DFT results

crystal, space group, case, functional, remark, result
a-InGaZnO (In:Ga:Zn = 1:4:1), -, "O atom (bonded to 2 Ga and 2 Zn; 2.92 Å from the defect) at interstitial H (charge +1; as a hydroxyl; nearest metals Ga at 2.3 Å, Zn at 2.5 Å, Ga at 2.5 Å, Ga at 2.5 Å and Zn at 2.8 Å)", LAK on r2SCAN geometries, such values missed their lab check; a learned potential made the glass, oxygen-17 quadrupolar coupling C_Q -2.77 MHz
Rh, "Fm-3m, cubic", "He_{i} migration, under 1 bar of He, as if the solution stayed dilute and no compound formed", PBEsol + harmonic transition-state theory on rescaled r2SCAN geometries and vibrations, "not checked against measurements; rough, as the barrier is comparable to kT", base-10 logarithm of the permeability in atoms per meter per second at 100 °C -56.8; base-10 logarithm of the permeability in atoms per meter per second at 400 °C -24.3; base-10 logarithm of the permeability in atoms per meter per second at 800 °C -9.2
"polar orthorhombic (Pca21) HfO2 with Y on 6.25% of the cation sites and compensating vacancies on 1.56% of the O sites, with the dopants filling adjacent cation planes in turn, normal to the polar phase's b axis", -, "stress-free, Hf30Y2O63 cell, uniform polarization reversal with oxygen crossing the cation planes, through Pbcm", PBEsol, the same calculation in r2SCAN+rVV10 missed its lab check; real films switch at far lower fields, "theoretical intrinsic coercivity from the steepest slope of the polarization-reversal path, forward 18.7 MV/cm; intrinsic Ec from the steepest slope of the path (backward) 18.6 MV/cm"
[TeO2F(OH)3]2− in water, -, "octahedral, singlet", B3LYP-D4/C-PCM with no outer waters, -, largest harmonic wavenumber 3754 cm^-1
Cl atom elimination from SeHCl upon gas-phase electron capture to leave the SeH⁻ anion, -, -, PBE0-D3(BJ)//ωB97X-D3(BJ), not checked against measurements, minimum energy thermochemically required for the reaction at 0 K 0.47 eV
Sc1 Si1, "Cmcm, orthorhombic", "(130)-oriented surface, outer planes as cut: Sc/Sc/Si/Si at depths of 0.0/0.4/0.8/2.1 Å, axes: 4.0 × 9.9 × 3.7 Å", RPBE//rev-vdW-DF2, not checked against measurements, E_vac − EF 3.29 eV
two-atom system of uncharged I and Hf in free space, -, "lowest electronic state found, relative to the separate atoms", scalar-relativistic CCSD(T), "not checked against measurements; lacks spin-orbit coupling, which matters here", V(r = 1.1 Å) 197.1 eV; V(r = 1.2 Å) 131.5 eV; V(r = 1.3 Å) 88.95 eV; V(r = 1.4 Å) 60.62 eV; V(r = 1.5 Å) 41.10 eV; V(r = 1.6 Å) 27.29 eV
gaseous TaCl2(NMe2), -, name: dichloro(dimethylamido)tantalum, binary-encounter-Bethe (BEB) theory on Hartree-Fock orbitals with an ωB97M-V threshold, not checked against measurements; Hartree-Fock's electronic state may differ from DFT's; a ground state's spin is unsure; spin-contaminated, "σ_ion (total, electron impact, 8 eV) 0.461 Å²; σ_ion (total, electron impact, 10 eV) 1.12 Å²; σ_ion (total, electron impact, 12 eV) 1.80 Å²; σ_ion (total, electron impact, 15 eV) 3.63 Å²; σ_ion (total, electron impact, 20 eV) 7.78 Å²; σ_ion (total, electron impact, 30 eV) 13.4 Å²"
w-AlN, -, "N on the Al site, charge -3, spin 1/2, about C1 symmetry, nucleus: Al with 4 N at 1.83 to 1.90 Å, 3.64 Å from the atom with the most spin", HSE06, -, quadrupole coupling constant CQ(²⁷Al) -3.92 MHz; η_EFG 0.30; site spin magnetisation (Voronoi-cell integration) 0.002 electrons; s-orbital spin population in the atom's PAW sphere 0.001 electrons; p contribution to the site's PAW-sphere spin magnetisation 0.001 electrons
a-InGaZnO (In:Ga:Zn = 3:1:2), -, "O atom (neighbours In at 2.11 Å (which has 6 O), In at 2.17 Å (6 O), In at 2.19 Å (5 O), Zn at 2.23 Å (5 O)), defect-free, quenched sample 3, 1 eV broadening, energy scale calibrated to ZnO's measured peak", LAK with a full core hole on r2SCAN geometries, such values missed their lab check; a learned potential made the glass, "O K-edge absorption threshold (taken at a cross-section of 0.25 Mb) 531.24 eV; center of gravity of the O K-edge absorption from 528 to 548 eV 538.23 eV; O K-edge XAS peak position (1st of 4 peaks) 533.3 eV; O K-edge absorption peak energy (2nd of 4 peaks) 535.6 eV; E_peak (O K-edge absorption, peak 3 of 4) 537.7 eV; energy position of peak 4 of 4 in the O K-edge X-ray absorption near-edge structure 540.5 eV"
amorphous HfO2 with 6.7 OH per nm², -, "reaction O-H* + HfCl4 → O-HfCl3* + HCl at a full inhibitor layer of ethanol (bound by EtOH + OH* → C2H5O* + H2O; 5.9 per nm²), 1.19 nm² cell, gas at 10 Pa", transition-state theory on HSE06-D3(BJ)//r2SCAN+rVV10, not checked against measurements; one patch of a glass that a learned potential made; with estimated vibrations, base-10 logarithm of the unimolecular rate constant from the adsorbed state in s⁻¹ at 250 °C -2.5
a-InGaZnO4 (cooling rate 270 K/ps), -, "Ga atom (bonded to 4 O at 1.82 to 1.88 Å), defect-free, quenched sample 3", HSE06 on r2SCAN geometries, such values missed their lab check; a learned potential made the glass, ⁷¹Ga C_Q -17.0 MHz
the reaction SiF3CH3* → CH3* + SiF3* on Ru/Si-terminated CsCl-type RuSi(110), -, -, r2SCAN+rVV10//rev-vdW-DF2, not checked against measurements, energy of reaction with all species adsorbed separately -0.06 eV
loss of Br⁻ from AsOBr3 on gas-phase electron attachment to leave neutral AsOBr2, -, -, CCSD(T)//ωB97X-D3(BJ), not checked against measurements, minimum energy thermochemically required for the reaction at 0 K -1.00 eV
α-cristobalite SiO2(101) with 4.9 single silanols per nm², -, "band of the O-H stretch of hydrogen-bonded OH bonded to Si (the higher in wavenumber of 2 such; one mode per cell) at the reacting site after the step O-SiH3* + H2O → O-SiH2(OH)* + H2 (earlier: SiH3(NiPr2) binds at O-H and loses NiPr2 as HNiPr2), 1.6 nm² cell", r2SCAN+rVV10, the product may have lower forms, average interatomic distance in the bonds that stretch 0.973 Å; Cartesian IFC between the bonded atoms in the bond direction 44.2 eV/Å²; length of the H···O hydrogen bond 1.94 Å
hydroxylated alpha-phase Al2O3 (0001) with 15.3 × 10¹⁴ bridging OH groups per cm², -, "intact adsorbed BH3, coverage 0.73 per nm²", r2SCAN on r2SCAN+rVV10 geometries, -, adsorbate-induced vacuum level shift relative to the adsorbate-free surface 0.63 eV
rock salt Ga0.75Sc0.25N with Y on 12.5% of the cation sites, -, "stress-free, one quasi-random Ga30Sc12Y6N48 cell", r2SCAN+rVV10, -, effective coordination number around N 5.3; average bond length of N 2.154 Å
Ni-substituted polar orthorhombic HfO2 with Ni on 3.12% of cation sites and 1.56% of the O sites vacant to compensate it, -, "stress-free, one quasi-random Hf31NiO63 cell, lowest unconstrained path found for polarization reversal in 32 formula units", r2SCAN+rVV10, -, volume per cation site (TS) 32.81 Å3; calculated band gap (at the transition state) 2.56 eV
SiH4* + I* → SiH3* + HI* on Si-terminated tetragonal MoSi2(112), -, -, r2SCAN+rVV10//rev-vdW-DF2, not checked against measurements, energy of reaction with all species adsorbed separately 0.73 eV
periodic (001) heterostructure of rutile-structured TiO2 and HfO2, -, "3 and 3 cation planes in turn, stress-free, space group Pm, the ideal rutile cell's axes a ≤ b", r2SCAN+rVV10, not checked against measurements; functionals give different space groups, a-axis lattice constant 4.711 Å; b-axis length 4.715 Å; c-axis length 3.089 Å; formula unit volume Vfu 34.30 Å3; maximum angular distortion of the unit cell from 90° 0.3 degrees
Si-C cleavage by OH⁻(aq) in Si(OH)F2-CH2SiH3 (cluster model for SiC or SiCO), -, "3 further explicit waters, etchant at 1 mol/L, associative path", DLPNO-CCSD(T)/CBS//B3LYP-D4 plus ωB97M-V/SMD solvation, this method missed its lab check, "G_rel of the reactant complex (RC) at 25 °C, with the infinitely separated reactants set to zero -30.7 kJ/mol; ΔG_TS1 vs. isolated reactants (Si–O bond making plus 2 H transfers, T = 25 °C) 35.5 kJ/mol; free energy ΔG of the reaction intermediate referenced to infinitely separated reactants (adduct, 25 °C) -36.2 kJ/mol; G(TS2) − ΣG(isolated reactants) for Si–C bond breaking with H transfer at 25 °C 92.1 kJ/mol; Gibbs free energy of the product complex relative to the separated reactants at 25 °C -113.5 kJ/mol"
"anion dissociation (VOBr3⁻ → VBr3⁻ + O, gas phase)", -, -, ωB97M-V//ωB97X-D3(BJ), "not checked against measurements; unsure, as CCSD(T) disagrees", fragmentation energy at 0 K 5.67 eV
"Si(100) 2×1 with both atoms of every dimer bearing one Cl, and F in place of 6.8 Cl per nm²", -, "removal of one surface atom as SiF2(g), 1.18 nm² cell", rev-vdW-DF2//r2SCAN+rVV10, not checked against measurements; an upper bound, "removal energy at the easiest site found, with any ligands taken from the surface 4.12 eV"
formation of PtCl(CO)2* and SiClI3* from PtCl2(CO)2* and SiI3* on the Si-terminated (011) facet of PtSi (unit cell with b < a < c), -, -, harmonic transition-state theory on optB88-vdW//rev-vdW-DF2, "the same calculation in rev-vdW-DF2 missed its lab check on barriers; a bond is so stretched that an adsorbate may be little more than its pieces; a pose with a barely broken bond is lower; the path may rise further; only an estimate, as no saddle converged", "log10 of the reverse rate constant in s⁻¹ at 300 °C, per site at unit coverages 13.1"